First-principles data

Q: What does LDA+SOC give for orthorhombic NbNi2 [Immm] (ε_biax = +1.2% in the (001) plane)?
A: The average DOS within approximately ±0.2 eV of the Fermi level is 0.738 states/eV per atom and the average band velocity magnitude at E_F is 3.550 10⁵ m/s.

Q: What does PET-OMat-S (machine-learned potential) give for monoclinic V4Ni [C2/m] (biaxially strained by +3% in the (001) plane, cell otherwise fixed) (remark: without LO-TO splitting)?
A: The maximum zone-center phonon frequency (no LO-TO splitting) is 254 cm⁻¹.

Q: What does DFT (r2SCAN) give for orthorhombic Hg3Se2Te [C222]?
A: The mean atomic volume is 31 Å^3/atom.

Q: What does HSE12 give for ScZrRh6 [P4/mmm]?
A: The calculated E_g is 0.0 eV.